Simulation summary

* rock-salt-structured MgO with Mg-site Be substitution (4 in 16 f.u.), one quasi-random cell, (001) film clamped to the lattice of NbN, space group P1, pseudocubic axes a ≤ b: r²SCAN+rVV10 (remark: not checked against measurements; the rock-salt cell is far from its ideal form) maximum deviation of the cell angles from 90° 1.7 °